We ran rev-vdW-DF2 on the band of the rock of CH2 bonded to two C (the lower in wavenumber of 2 such; 2 modes per cell) at the reacting site after the step Ru(EtCp)2 → C14H17Ru* + H* (Ru(EtCp)2 dissociates at a C-H bond of an ethyl's CH3) on bare Ir(111) surface (slab model with a cell area of 1.0 nm²) (remark: not checked against measurements; the product may have lower forms) and found that its out-of-plane IR intensity per cell is 3.0 km/mol. We ran PBEsol ΔSCF on r2SCAN+rVV10 geometries on a C atom (bonded to 3 H and Si; one of 3 alike) of intact adsorbed SiMe3(OMe) on bare, unpassivated ($\bar{1}$11) surface of the monoclinic polymorph of HfO$_{2}$ (coverage 0.76 × 10¹⁴ cm⁻²) (remark: its lab check passed, but had no case like this) and found that its C 1s BE (vs. E$_{vac}$ of the adsorbate-free surface, one-point calibration to experiment) is 290.19 eV. When Ir(SO$_{4}$)(H$_{2}$O)$_{5}$⁺ (aq) (octahedral, singlet, ligand bound by 1 sulfuryl O; ligand, in any protonation state: sulfate) is calculated with ωB97M-V/SMD//B3LYP-D4 with no outer waters, the energy of the highest occupied molecular orbital is -9.883 eV, the E$_{LUMO}$ (possibly a diffuse state) is 0.399 eV, the implicit-solvent free energy of solvation is -564.2 kJ mol⁻¹ and the magnitude of the dipole moment with the center of mass as origin is 24.57 D. We ran RPBE on rescaled r2SCAN geometries on a freestanding 0.43-nm-diameter nanowire oriented along the [001] direction of titanium disilicide (Fddd) (a < b < c setting, 9 atoms per wire unit cell, composition Ti$_{3}$Si$_{6}$) (remark: partly reconstructed from the ideal cut) and found that its smeared DOS at E$_{F}$ (Fermi level inside the gap) is 0.389 states/(eV atom). When a nearest-neighbor Cu$_{\mathrm{i}}$–Ga$_{\mathrm{Si}}$ pair in quartz (silicon(IV) oxide) (P3$_{2}$21) (ground-state configuration in each charge state) is calculated with DD-r2SCAN (remark: not checked against measurements), the Ω$_{rel}$ at q = 0 is 21.8 Å³, the dE_f/dε for biaxial strain in the (001) plane, tension positive, q = 0 is -110 meV/%, the dE_f/dε for uniaxial stress ∥ [100] (ε > 0 in tension, q = 0, min. over orientations) is -58 meV/% and the highest slope of formation energy vs. tensile strain among defect orientations, uniaxial stress along [100], charge 0 is -27 meV/%. We ran LDA on a 0°-aligned MgCl$_{2}$-on-HfS$_{2}$ heterobilayer shifting laterally from AbC AbC to AbC BcA registry (stacking sequence read from the bottom up, capital letters denote anions, lattice-matched by strain) (remark: not checked against measurements) and found that its in-plane lattice parameter a is 3.563 Å, its change in the potential step ΔV = V(vacuum above) − V(vacuum below) is -58.4 mV, its switchable 2D sheet polarization (half the size of the change in dipole per area normal to the plane) is 0.258 pC/m, its energy barrier for sliding out of AbC AbC stacking is 15.92 meV per unit cell, its sliding barrier per area out of AbC AbC stacking is 1.448 meV Å⁻² and its sliding barrier out of AbC BcA stacking is 4.94 meV per unit cell. When the reaction Sr-O + NH3 → Sr-NH2 + H-O of one molecule with one Sr-O bond in a-SrTiO$_{3}$ (at one 2.79 Å bond picked as typical, with the attacked Sr bonded to 8 O, and the leaving O to 3 Ti and 2 Sr at angles of 75°, 83°, 88° and 161° to the bond) is calculated with PBE0-D3(BJ) on r2SCAN+rVV10 geometries (remark: barely checked against measurements; a learned potential made the glass; other bonds change too; probably about 0.2 eV too low, to judge by coupled cluster on molecules; the search is unsure in glasses with a metal; the attacked bond doesn't fully break), the energy of the transition state with respect to the separated reactants (free molecule and glass) is 1.56 eV and the activation energy E$_{a}$ from the lowest-energy pre-reaction state at the bond is 0.53 eV. When CoCp2 adsorbed on hydroxylated β-Ga2O3(010), with 5.8 terminal OH and 5.8 bridging OH per nm² (coverage 0.73 per nm², intact) is calculated with RPBE-D3//r2SCAN+rVV10 (remark: not checked against measurements), the adsorption energy, negative when adsorption is favourable is -0.89 eV. We ran PBEsol ΔSCF on r2SCAN geometries on a nearest-neighbor O$_{\mathrm{C}}$–Be$_{\mathrm{C}}$ pair in carbon (Fd$\bar{3}$m) (charge -2, atom: C with 3 C at 1.50 to 1.51 Å and 1 Be at 1.65 Å, 1.6 Å from the defect) (remark: such values missed their lab check; one k-point can split like atoms by about 0.3 eV) and found that its C 1s core-level shift relative to the perfect crystal is -3.90 eV. When Na at the Σ5 (210)[001] symmetric tilt grain boundary in bcc Mo (one solute atom per 0.89 nm²) is calculated with r2SCAN (remark: not checked against measurements), the surface segregation energy from a substitutional site in bulk Mo, solute left at its as-cleaved site (negative if bound) is -3.01 eV. We ran HSE06 on r2SCAN geometries on an In atom (with a share of the trapped electrons; neighbours O at 2.05, 2.25 and 2.35 Å; H at 2.23 Å; nearest metal In at 2.91 Å; 1.71 Å from the defect) at an O vacancy with one H 2.6 Å away (charge -1; as H on metal; the missing O was bonded to 3 In and 1 Ga; the metals nearest to the vacant site are In at 1.7 Å, Ga at 2.2 Å, In at 2.2 Å, Ga at 2.5 Å and Ga at 3.5 Å) in non-crystalline In-Ga oxide of metal composition In:Ga = 2:1 (remark: such values missed their lab check, which had only other elements; a learned potential made the glass; metals trap two of the electrons, and in HSE06 such forms are almost never as stable as charge +1) and found that its C_Q(¹¹⁵In) is -461 MHz and its electric-field-gradient (EFG) asymmetry η is 0.77. When surface decomposition of CH$_{3}$C(CH)OH* to CH$_{3}$C(CH)O* + H* on the Al termination of NiAl(100) is calculated with rev-vdW-DF2 (remark: this method missed its lab check), the forward activation barrier from the adsorbed reactant is 0.23 eV. We ran r2SCAN molecular dynamics on the recoil ejection of Si from the surface of bare β-Si$_{3}$N$_{4}$(10$\bar{1}$0) after 2 N → 3 O substitution at 3.0 nm⁻² (outward normal kick of 21.42 eV, Si site with 2 Si-N and 2 Si-O bonds to the surface, 0.88 Å down from the uppermost atom, 1.32 nm² surface cell at 0 K, one trajectory) and found that its Si rise (t = 4.55 fs) is 0.54 Å, its Si rise (t = 9.68 fs) is 1.07 Å, its Si rise (t = 14.29 fs) is 1.52 Å, its Si rise (t = 20.15 fs) is 2.05 Å, its Si rise (t = 26.53 fs) is 2.59 Å and its Si rise (t = 32.64 fs) is 3.03 Å. When a Ta atom (in C12H29N3Ta; bonded to 3 N, and to Si of the surface) of reacted Ta(NtBu)(NEt2)3 (split into C12H29N3Ta (on Si) and C4H10N (on Si)) on bare Si(100), with buckled dimers (p(2×2)) (coverage 0.42 per nm²) is calculated with r2SCAN ΔSCF on r2SCAN+rVV10 geometries (remark: not checked against measurements; other products may be lower; less sure, as electrons probably drifted into a level that the hole pulls down; less sure for a transition metal in a compound), the core-level Ta 4f7/2 binding-energy shift (relative to Ta bonded to 4 N in gaseous Ta(NtBu)(NEt2)3) is 0.70 eV and the final-state (screening) part of the Ta 4f7/2 shift (relative to Ta bonded to 4 N in gaseous Ta(NtBu)(NEt2)3) is -2.07 eV. When gaseous GeMe(OH)3 (name: trihydroxy(methyl)germane) is calculated with G0W0@ωB97X-D3(BJ)//ωB97X-D3(BJ), the E$_{B}$ of occupied level 1 (numbered from the HOMO, degenerate levels grouped) is 11.3 eV, the E$_{B}$ of occupied level 2 (numbered from the HOMO, degenerate levels grouped) is 11.9 eV, the E$_{B}$ of occupied level 3 (numbered from the HOMO, degenerate levels grouped) is 13.1 eV, the E$_{B}$ of occupied level 4 (numbered from the HOMO, degenerate levels grouped) is 13.4 eV, the E$_{B}$ of occupied level 5 (numbered from the HOMO, degenerate levels grouped) is 14.5 eV and the E$_{B}$ of occupied level 6 (numbered from the HOMO, degenerate levels grouped) is 14.8 eV. We ran r2SCAN on Pd migration by the vacancy mechanism in Pd2Si (P-62m) (self-diffusion, rich limits set by the pure elements or spontaneous vacancies, ignoring other compounds) (remark: this method missed its lab check; diffusion in real samples may be far faster) and found that its activation energy for diffusion including vacancy formation in the palladium-rich limit is 2.47 eV and its activation energy for diffusion including vacancy formation in the silicon-rich limit is 1.44 eV. We ran PBEsol ΔSCF on r2SCAN+rVV10 geometries on a Si atom (in C4H13N2Si; bonded to H and 2 N, and to O of the surface) of the adsorbed product of the step O-H* + SiH(NMe2)3 → O-SiH(NMe2)2* + HNMe2 on chlorinated α-Al2O3(0001), with 5.1 terminal Cl and 5.1 bridging OH per nm² (coverage 0.73 per nm²) (remark: its lab check passed, but had no case like this; the product may have lower forms) and found that its Si 2p3/2 BE (vs. E$_{vac}$ of the adsorbate-free surface, one-point calibration to experiment) is 108.45 eV. We ran r2SCAN on the point defect N$_{\mathrm{O}}$ in m-zirconium(IV) oxide (on O bonded to 3 Zr at 2.09 Å on average, magnetization 0 μB per cell at charge +3 and 1 μB per cell at charge +2, not the lowest-energy form at charge +3) (remark: one charge is never the lowest (negative U); a lower electronic state was found) and found that its configuration-coordinate difference ΔQ between the q = +3 and q = +2 equilibrium geometries is 2.25 amu^½ Å and its maximum displacement of any atom between the q = +3 and q = +2 geometries is 0.21 Å. When the reactant-side complex (gas-phase ligand exchange, BH$_{2}$Br + AlH$_{3}$ → BH$_{3}$ + AlH$_{2}$Br) (calculated as a singlet) is calculated with PW6B95-D3(BJ)//ωB97X-D3(BJ) (remark: not checked against measurements), the enthalpy minus the summed enthalpies of the isolated reactants, all at 298 K is -131.9 kJ mol⁻¹. We ran RPBE on C GB diffusion in fcc Cu (along the Σ3(112)[1$\bar{1}$0] STGB) (remark: the same calculation in r2SCAN missed its lab check) and found that its activation energy for migration of interstitial C along [1$\bar{1}$0] is 0.48 eV and its activation energy for migration of interstitial C along [11$\bar{1}$] is 1.19 eV. We ran r2SCAN on HSE06 geometries on Mg on Al's site next to interstitial H in wurtzite AlN (P63mc) (charge +1, spin 1/2, about Cs symmetry, nucleus: Mg with 4 N at 1.98 to 2.23 Å, part of the defect, 2.23 Å from the atom with the most spin) and found that its atomic spin population (Voronoi partitioning) is 0.019 electrons. When an O atom (neighbours Zn at 1.92 Å (which has 4 O), In at 2.08 Å (6 O), In at 2.09 Å (5 O)) in amorphous InGaZnO$_{4}$ cooled from the melt at 270 K/ps (defect-free, quenched sample 5, rearranged to a lower-energy structure, broadened by 1 eV, energy axis aligned to the experimental ZnO peak) is calculated with r2SCAN with half a core hole (remark: not checked against measurements; a learned potential made the glass), the O K-edge absorption intensity at the top of peak 1 of 2 (as a cross section) is 0.93 Mb and the maximum cross-section σ$_{max}$ of O K-edge absorption peak 2 of 2 is 1.01 Mb. We ran RPBE on rescaled r2SCAN geometries on the point defect S$_{\mathrm{i}}$ in tantalum heminitride (P$\bar{3}$1m) (S on the N site with the host atom pushed off it, p(S$_{2}$) = 1 bar, assuming no compound formation) (remark: not checked against measurements; the lowest interstitial has a host atom off its site, which may take a high barrier to reach; in the undisturbed crystal it would dissolve less, bind to vacancies more strongly and perhaps move faster) and found that its log10 of the sulfur solubility (atoms per host atom) at 100 °C is -39.3, its log10 of the sulfur solubility (atoms per host atom) at 400 °C is -24.2 and its log10 of the sulfur solubility (atoms per host atom) at 800 °C is -17.2. When a Si atom (in C4H13N2Si; bonded to H and 2 N, and to Si of the surface) of the adsorbed product of the step Si-H* + SiH(NMe2)3 → Si-SiH(NMe2)2* + HNMe2 on Si$_{0.5}$Ge$_{0.5}$(100)-(2×1):H with one H per dimer atom (coverage 0.82 × 10¹⁴ cm⁻²) is calculated with r2SCAN+rVV10 (remark: one random arrangement of the alloy; the product may have lower forms), the silicon–hydrogen bond length is 1.48 Å, the silicon–nitrogen bond length is 1.72 Å, the distance from Si to the surface Si atom it is bonded to is 2.35 Å and the height above the topmost non-hydrogen atom of the adsorbate-free surface is 2.3 Å.